Calculated properties

Calculations on a vacuum-separated Hf0.5Zr0.5O2 (001) slab containing 6 cation planes and constructed from the antipolar orthorhombic structure (space group Pbca) (indexed on a 10.0 × 5.2 × 5.1 Å cell, Hf and Zr in alternate planes, bare, 2 Y for Hf and 1 O vacancy per 53 Å² cell, dopants in the second cation layer) with r2SCAN on r2SCAN+rVV10 geometries (remark: not checked against measurements; includes a lasting rearrangement of the host) yield a dopant solution energy (bixbyite Y2O3 consumed, monoclinic HfO2 formed) of -0.214 eV per Y and a change in vacuum-level offset upon doping (face nearer the dopants minus far face) of 1.12 eV.